First-principles data

hexagonal ZnS (P6_3mc), wurtzite phase, under uniaxial tensile stress in the [2-1-10] direction / r²SCAN / Zn-S bond length (most elongated bond of this type) under a tensile strain of 12.5% 2.436 Å / Zn-S bond length (most elongated bond of this type) under a tensile strain of 15% 2.462 Å / Zn-S bond length (most elongated bond of this type) under a tensile strain of 17.5% 2.491 Å / Zn-S bond length (most elongated bond of this type) under a tensile strain of 20% 2.519 Å / Zn-S bond length (most elongated bond of this type) under a tensile strain of 22.5% 2.549 Å / Zn-S bond length (most elongated bond of this type) under a tensile strain of 25% 2.581 Å